DFT results

- Fe₆AlGe (P4/mmm): r²SCAN density 7.91 g/cm³, cohesive energy 4.45 eV/atom
- PrPdSn (P6̄2m): r²SCAN density 8.64 g/cm³, energy above competing phases -39 meV/atom, states at Fermi level 0.32 per eV per atom
- Bi₇CoGa₁₆S₃₂ (I4): r²SCAN density 4.44 g/cm³, cohesive energy 3.56 eV/atom
- Nb₄InC₂As (P6̄m2): r²SCAN density 8.03 g/cm³, energy above competing phases 13 meV/atom, cohesive energy 6.41 eV/atom, states at Fermi level 0.42 per eV per atom
- CuHg₃Se₄ (I4̄2m): r2SCAN+rVV10 density 7.75 g/cm³, energy above competing phases 42 meV/atom, cohesive energy 2.34 eV/atom, states at Fermi level 0.41 per eV per atom
- alpha-Li₂O: r²SCAN density 2.08 g/cm³, cohesive energy 3.98 eV/atom [lab value: density 2.012 g/cm³ (given as specific gravity), cohesive energy 275.99 kcal/mol (single crystal, 0 K)]
- LiZn2GaS4 (I-42m): r2SCAN+rVV10 density 3.59 g/cm³, energy above competing phases 2 meV/atom, cohesive energy 3.62 eV/atom
- 2H-WS2 (P63/mmc): r2SCAN+D4 density 7.53 g/cm³, energy above competing phases -921 meV/atom [lab value: density 7.5 g/cm³ (hexagonal, 298 K)]
- Mn3CoSi (P213): r²SCAN density 6.74 g/cm³, energy above competing phases 41 meV/atom, cohesive energy 4.09 eV/atom, states at Fermi level 0.50 per eV per atom
- In₂Ti₂O₇ (C2/m): r²SCAN density 4.82 g/cm³, energy above competing phases 33 meV/atom, cohesive energy 5.72 eV/atom
- CrB-type SrSi: r²SCAN density 3.47 g/cm³, energy above competing phases -50 meV/atom, cohesive energy 3.78 eV/atom, states at Fermi level 0.28 per eV per atom [lab value: density 3.47 g/cm³ (CrB type (CaSi isotype), single crystal, X-ray density)]
- SrGaSnH (P3m1): r2SCAN+rVV10 density 5.30 g/cm³, energy above competing phases -10 meV/atom, cohesive energy 3.27 eV/atom
- CuAu₅Si (P4/mmm): r²SCAN density 15.11 g/cm³, energy above competing phases 31 meV/atom, states at Fermi level 0.30 per eV per atom
- Sc₄Te₅S (C2/m): r2SCAN+rVV10 density 5.11 g/cm³, energy above competing phases 108 meV/atom, cohesive energy 4.71 eV/atom, states at Fermi level 0.19 per eV per atom
- Zr₂Zn₃Ga₃ (Pmmm): r²SCAN density 7.43 g/cm³, energy above competing phases -16 meV/atom, cohesive energy 3.55 eV/atom, states at Fermi level 0.23 per eV per atom
- KMgAs (P4/nmm): r2SCAN+rVV10 density 2.91 g/cm³, energy above competing phases -125 meV/atom, cohesive energy 2.79 eV/atom